When ordered Zr2.5Ti0.5Zn2 (space group P4/mmm, No. 123) is calculated with HSE06, the theoretical band gap is 0.00 eV.
When a substitutional La impurity at the Ca site (LaCa) in BaSrCa2Pt (space group P2/m, No. 10) (site fraction 1/12) is calculated with PBEsol, the substitution energy is -0.02 eV.